DFT results

tetragonal Sn3NiLa (space group #107) by r2SCAN -> ΔHf -0.5 eV/atom
orthorhombic Ni2YLaGe4 (space group #38) by r2SCAN -> second-order elastic constant C44 58.6 GPa, second-order elastic constant C55 65.0 GPa, second-order elastic constant C66 50.9 GPa
La3NiIn11 (space group P4/mmm) by r2SCAN -> ΔHf -0.5 eV/atom
C5H9N2O4P (space group P21) by r2SCAN+rVV10 -> mean atoms-in-molecules (AIM) basin volume for C 10.7 Å³, mean atoms-in-molecules (AIM) basin volume for H 3.8 Å³, mean atoms-in-molecules (AIM) basin volume for P 2.9 Å³, mean atoms-in-molecules (AIM) basin volume for O 17.9 Å³, mean atoms-in-molecules (AIM) basin volume for N 15.9 Å³
cubic CsC10 (space group #204) by r2SCAN -> theoretical smallest direct band-gap energy Eg,dir 0.79 eV
CuCoOS (space group P21/m) by r2SCAN -> ρλ figure of merit along the worst transport axis 133 ×10⁻¹⁶ Ω m²
tetragonal Pt2YSr (space group #123) by r2SCAN -> density of states at the Fermi level with spin-orbit coupling 0.45 per eV per atom
orthorhombic GeAs2 (space group #55) by r2SCAN+rVV10 -> hole density-of-states effective mass 0.83 m0, valence-band effective DOS at 300 K 1.9e+19 per cm³, energy separation ΔE to the next valence band 0.00 eV
tetragonal Ga2Zn2Y (space group #139) by r2SCAN -> bulk modulus K 86 GPa
monoclinic Bi2Pd8Sb (space group #12) by r2SCAN -> bare intraband plasma frequency ħω_p 4.35 eV, lowest principal unscreened plasma frequency 3.57 eV, plasmonic FOM (−Re ε/Im ε) at 633 nm 0.36, solar energy absorption of an opaque layer 37 %, luminous transmittance of a 10 nm thick film 26 %, hyperbolic window width 0.00 eV
trigonal Ga2Zr4CN (space group #164) by r2SCAN -> shear modulus 96.3 GPa, E 236 GPa, Poisson coefficient 0.23, mass density 6.65 g/cm3, bulk modulus 144 GPa, universal anisotropy index (5G_V/GR + KV/KR − 6) 0.04
RbDyMgTe3 (space group Cmcm) by HSE06 (remark: 4f levels left out) -> theoretical smallest direct band-gap energy Eg,dir 2.44 eV, theoretical Eg (with SOC) 2.09 eV, theoretical Eg^dir (with SOC) 2.19 eV
hexagonal AuPt3LaB (space group #191) by r2SCAN -> colour parameter L* 77, CIE 1976 a* coordinate 1, b* (CIELAB color) 2, C*ab 3
CaThGa3 (space group Cmcm) by r2SCAN -> density of states at the Fermi level with spin-orbit coupling 0.40 per eV per atom
monoclinic Ho2Sb5 (space group #11) by r2SCAN+rVV10 -> ΔHf -0.8 eV/atom
rhombohedral Cr3Mn3Se8 (space group #166) by r2SCAN with spin–orbit coupling -> magnetic anisotropy constant K 0.40 MJ/m³, magnetocrystalline energy 0.13 meV per magnetic atom, anisotropy field 1.1 T, magnetic hardness parameter √(K/(μ₀M_s²)) 0.81, theoretical limit of the magnetic energy product (BH)_max 153 kJ/m³, spin magnetization μ₀M 0.88 T